ordered PbGe0.25Sn0.75 [Amm2, #38], -2.4% equibiaxial strain in (010) by DFT (LDA) => density of states within about 0.2 eV of the Fermi level 0.163 states/eV per atom, energy relative to the unstrained cell 9.012 meV/atom, mean in-plane stress, positive in tension -1.672 GPa